crystal; symmetry; functional; remark; result
Co2Fe3P6TeO24; P1; r2SCAN+U shifted to the HSE06 gap; -; "refractive index at 589 nm (at 32° from c) 1.93; refractive index at 589 nm (at 58° from a) 1.99; refractive index at 589 nm (at 58° from c) 2.00"
Ce4N2Te2S; C2/m; r2SCAN; -; "plasma frequency 0.82 eV; rms Fermi velocity 0.85 ×10⁵ m/s; resistivity times mean free path 99.9 ×10⁻¹⁶ Ω m²; lowest plasma frequency 0.35 eV; highest plasma frequency 1.17 eV; resistivity times mean free path along best axis 64.8 ×10⁻¹⁶ Ω m²"
Sr3ScBi3; C2/m; r2SCAN+rVV10; -; "gap slope with pressure -45.5 meV/GPa; calculated gap slope with log volume 1.41 eV; calculated least direct gap slope with log volume 0.80 eV; hydrostatic bulk modulus 30.9 GPa"
ZrPd2Bi; P4/mmm; r2SCAN; -; energy of formation -0.6 eV per atom
Zr4PtGa; I422; r2SCAN; metallic, and in good metals electrons carry most of the heat; "electronic thermal conductivity by Wiedemann Franz at 300 K 7.1 W/(m K); bulk over shear modulus 5.34; longitudinal sound speed 4.32 km/s; transverse sound speed 1.67 km/s; mean sound speed 1.90 km/s; Debye temperature 207 K; minimum lattice thermal conductivity 0.57 W/(m K)"
Ca3SnTe4; Cmmm; HSE06; -; "calculated least direct gap 2.33 eV; calculated band gap with spin-orbit coupling 2.19 eV; calculated least direct gap with spin-orbit coupling 2.22 eV"
Hf3IrCu2; P-3m1; r2SCAN; -; resistivity times mean free path along worst axis 19.4 ×10⁻¹⁶ Ω m²
monoclinic lutetium oxide; -; r2SCAN; -; nearest neighbours (Lu–O) 2.14 Å
NH5FeP3O10; C2/c; r2SCAN+U; -; "mean Bader charge (N) -1.15 e; mean Bader charge (H) 0.54 e; mean Bader charge (Fe) 2.09 e; mean Bader charge (P) 3.89 e; mean Bader charge (O) -1.53 e"
Y2HfPt3Si4; P-4m2; r2SCAN; -; resistivity times mean free path along worst axis 88.0 ×10⁻¹⁶ Ω m²
Zr3NiIr2GaAl2; Amm2; r2SCAN; -; "interband ε2 (0.5 eV) 51; interband ε2 (0.75 eV) 24; interband ε2 (1 eV) 25; interband ε2 (1.25 eV) 28; interband ε2 (1.5 eV) 36; interband ε2 (2 eV) 24"
Mg8PdCu2; Immm; r2SCAN; -; "permittivity at 633 nm (ε1) -8.1; permittivity at 633 nm (ε2) 23"